DFT results

r²SCAN gives a neutral Mo vacancy in HfTa2MoC4 in I-4m2 (32-atom cell) a mean outward shift of the defect site's first shell of neighbours of 0.069 Å and a largest shift of a host atom of 0.084 Å.